Calculated properties

We ran PBEsol on M'-type yttrium orthotantalate (-2% strain applied along the [001] axis) and found that its strain energy E<sub>s</sub> is 3.820 meV/atom and its uniaxial stress (+ tensile, − compressive) is -4.814 GPa.

When CoNiGeSi (Pmm2) (-1% biaxial strain in the (100) plane) is calculated with SevenNet-0 (machine-learned potential), the strain energy E<sub>s</sub> is 1.469 meV/atom and the mean in-plane stress σ<sub>∥</sub> (positive = tensile) is -1.965 GPa.

When rock-salt GaN (Fm-3m) (+1.6% uniaxial strain along [111], other dimensions held) is calculated with PET-MAD-S 1.6+D3(BJ) (machine-learned potential), the strain energy E<sub>s</sub> is 3.941 meV/atom and the uniaxial stress (+ tensile, − compressive) is 8.519 GPa.

We ran r2SCAN on Y2Re4SiGeC2 (Amm2) (-2.4% biaxial strain in the (001) plane) and found that its strain energy E<sub>s</sub> is 19.49 meV/atom and its mean in-plane stress σ<sub>∥</sub> (positive = tensile) is -8.170 GPa.